First-principles data

Copper at the nickel position in zirconium nickel tin half-Heusler (dopant: Cu, 25%) was studied in RPBE (remark: doubtful), where its total spin moment ms of the cell equals 0.000 Bohr magnetons and its largest atomic spin magnetic moment equals 0.000 Bohr magnetons.